Relaxed structures from a DFT study of these cases:
- bulk polar (Pca21) Hf0.5Zr0.5O2; ordered alloy, stress-free
- bulk fcc Rh; stress-free
- a shorted capacitor of polar (Pca21) Hf0.5Zr0.5O2 (111) between Rh(111) electrodes; 6 cation planes thick, ordered alloy, fcc Rh strained to fit the film, abrupt single-domain model

They can include metastable forms, forms that only their symmetry keeps from distorting, and reference structures, such as a clean host or a free molecule. Many lattices were held, and may come from another functional. Learned potentials proposed many of the starting structures, and made any amorphous part.

A periodic stack of film and electrode (12 Hf, 46 O, 35 Rh and 12 Zr atoms), relaxed in r2SCAN+rVV10 with its third lattice vector free:
105
Lattice="-3.4862 6.227 0 -7.2698 0 0 0.5032 -0.8198 28.7015" pbc="T T T"
Hf -8.939 3.237 0.151
O -3.506 2.013 0.493
O -9.016 5.386 0.931
O -6.933 2.952 0.969
O -0.618 0.397 1.716
O -4.594 3.754 1.941
O -3.319 0.012 2.077
O -1.855 3.21 2.261
Hf -3.549 2.054 2.74
O -5.465 1.172 2.796
Zr -7.27 2.104 2.874
Zr -8.664 5.281 2.986
Hf -5.156 5.352 3.068
O -6.935 4.122 3.509
O -1.744 1.222 3.809
O -3.213 5.104 3.886
O -4.086 2.534 4.644
O -8.074 5.845 4.974
O -6.821 2.13 5.077
O -5.344 5.335 5.208
O -8.954 3.302 5.699
Hf -7.006 4.152 5.727
Zr -3.493 4.224 5.826
Zr -1.399 1.172 5.903
Hf -5.153 1.258 6.016
O -6.944 0.01 6.452
O -3.206 1.015 6.841
O -5.212 3.346 6.766
O -7.565 4.64 7.619
O -8.084 1.737 7.908
O -3.032 4.248 8.027
O -5.344 1.227 8.151
Hf -7.012 0.052 8.671
O -5.17 5.414 8.661
Zr -3.489 0.12 8.776
Zr -4.88 3.292 8.867
Hf -8.638 3.37 8.969
O -3.166 2.132 9.415
O -8.699 5.471 9.725
O -6.691 3.12 9.789
O -0.303 0.551 10.558
O -4.309 3.835 10.876
O -3.026 0.156 10.967
O -8.833 3.332 11.097
O -5.168 1.321 11.647
Hf -3.226 2.162 11.633
Zr -6.984 2.251 11.723
Zr -8.365 5.413 11.807
Hf -4.853 5.481 11.922
O -6.66 4.268 12.338
O -1.442 1.348 12.692
O -10.163 5.247 12.68
O -3.769 2.641 13.587
O -4.194 -0.176 13.826
O -6.496 2.35 13.92
O -5.029 5.355 14.041
O -8.63 3.517 14.468
Hf -6.769 4.372 14.625
Zr -3.196 4.345 14.694
Zr -1.022 1.347 14.766
Hf -4.918 1.402 14.819
O -6.648 0.145 15.109
Rh -4.191 3.285 16.98
Rh -0.032 -0.251 17.123
Rh -2.185 1.52 17.063
Rh -6.767 2.452 17.134
Rh -6.203 5.094 17.13
Rh -4.699 0.615 17.248
Rh -8.789 4.173 17.15
Rh -3.148 0.352 19.349
Rh -7.835 1.254 19.282
Rh -5.208 2.125 19.329
Rh -2.606 3.017 19.292
Rh -7.219 3.911 19.335
Rh -4.604 4.805 19.259
Rh -9.286 5.652 19.329
Rh -1.607 0.074 21.462
Rh -6.283 0.937 21.473
Rh -3.653 1.865 21.474
Rh -8.313 2.737 21.476
Rh -5.693 3.636 21.484
Rh -3.089 4.507 21.496
Rh -7.726 5.395 21.485
Rh -4.724 0.677 23.585
Rh -6.799 2.426 23.64
Rh -4.135 3.352 23.645
Rh -0.079 -0.235 23.677
Rh -2.098 1.578 23.654
Rh -8.808 4.244 23.678
Rh -6.173 5.118 23.65
Rh -3.171 0.398 25.742
Rh -5.172 2.176 25.732
Rh -7.239 3.919 25.729
Rh -5.711 -0.436 25.836
Rh -7.831 1.232 25.805
Rh -2.629 3.06 25.841
Rh -4.677 4.802 25.86
O -7.299 3.643 27.685
O -0.587 0.793 27.836
O -5.132 0.263 27.938
O -2.784 3.376 27.943
O -4.961 4.514 28.304
Hf -3.028 5.373 28.547
Zr -4.692 2.363 28.582
Zr -6.836 5.396 28.642

A periodic stack of film and electrode (12 Hf, 46 O, 35 Rh and 12 Zr atoms), relaxed in r2SCAN+rVV10 with its third lattice vector free:
105
Lattice="-3.4862 6.227 0 -7.2698 0 0 1.4424 -2.9518 28.6379" pbc="T T T"
Hf -8.929 3.203 0.125
O -3.318 1.967 0.553
O -8.85 5.236 0.785
O -7.024 3.022 0.901
O -0.593 0.427 1.708
O -4.593 3.713 1.994
O -3.303 0.007 2.15
O -1.842 3.221 2.313
O -5.456 1.161 2.709
Hf -3.499 2.026 2.793
Zr -7.256 2.112 2.908
Zr -8.623 5.271 2.979
Hf -5.136 5.349 3.095
O -6.903 4.106 3.511
O -1.696 1.209 3.828
O -3.184 5.119 3.878
O -4.066 2.51 4.662
O -4.565 -0.391 4.949
O -6.787 2.113 5.066
O -5.319 5.32 5.215
O -8.929 3.289 5.686
Hf -6.984 4.138 5.742
Zr -3.468 4.214 5.84
Zr -1.372 1.162 5.941
Hf -5.128 1.239 6.044
O -6.909 -0.002 6.457
O -3.185 1 6.84
O -5.197 3.326 6.765
O -7.555 4.636 7.614
O -8.034 1.746 7.9
O -3.006 4.227 8.007
O -5.318 1.212 8.168
O -1.66 -0.806 8.596
Hf -6.989 0.027 8.687
Zr -3.475 0.097 8.804
Zr -4.86 3.293 8.881
Hf -8.616 3.366 8.987
O -3.122 2.113 9.402
O -5.212 -0.783 9.727
O -6.668 3.14 9.799
O -7.58 0.543 10.557
O -4.222 3.909 10.794
O -3.002 0.087 10.954
O -8.791 3.339 11.122
O -5.147 1.298 11.549
Hf -3.203 2.149 11.6
Zr -6.974 2.201 11.735
Zr -4.844 -0.834 11.841
Hf -1.326 -0.758 11.969
O -6.562 4.219 12.392
O -1.469 1.341 12.681
O -6.648 -0.892 12.766
O -3.894 2.819 13.35
O -4.127 -0.185 13.752
O -6.558 2.187 13.875
O -1.499 -0.727 14.136
O -8.582 3.538 14.429
Hf -6.692 4.279 14.573
Zr -3.194 4.269 14.731
Zr -1.026 1.29 14.784
Hf -4.849 1.378 14.776
O -6.484 0.116 15.325
O -2.924 1.718 15.424
O -5.016 3.393 15.48
Rh -5.859 0.478 17.329
Rh -3.801 -1.271 17.379
Rh -3.163 1.418 17.433
Rh -7.853 2.331 17.44
Rh -1.166 -0.358 17.489
Rh -5.241 3.223 17.471
Rh -2.596 4.097 17.514
Rh -4.282 0.249 19.532
Rh -2.256 -1.536 19.589
Rh -6.886 -0.643 19.635
Rh -1.642 1.145 19.619
Rh -6.299 2.01 19.556
Rh -3.695 2.892 19.594
Rh -8.32 3.82 19.645
Rh -4.755 1.742 21.74
Rh -0.685 -1.82 21.767
Rh -5.351 -0.94 21.775
Rh -2.716 -0.032 21.764
Rh -7.367 0.852 21.774
Rh -2.133 2.618 21.787
Rh -6.779 3.524 21.76
Rh -3.769 -1.201 23.88
Rh -1.131 -0.305 23.937
Rh -5.85 0.545 23.907
Rh -3.189 1.474 23.927
Rh -5.239 3.228 23.913
Rh 0.86 -2.115 24.006
Rh -7.85 2.374 23.971
Rh -2.213 -1.495 26.031
Rh -4.285 0.303 26.005
Rh -4.788 -2.305 26.132
Rh -1.647 1.165 26.06
Rh -6.312 2.022 26.147
Rh -3.722 2.927 26.17
Rh -6.864 -0.621 26.289
O -1.902 1.212 28.107
O -4.209 -1.783 28.194
O -4.01 2.441 28.396
Zr -2.343 -2.887 28.532
Hf -2.007 3.165 28.538
Zr -3.733 0.208 28.624
